Computed values

[HSE] ZnInGaGeAs4 (I-4): calculated minimum direct energy gap = 0.86 eV, volumetric mass density = 5.35 g/cc, formation energy with respect to competing phases = 13 meV per atom
[HSE] LiMgCdInTe4 (I-4): calculated minimum direct energy gap = 2.31 eV, volumetric mass density = 4.69 g/cc, formation energy with respect to competing phases = 2 meV per atom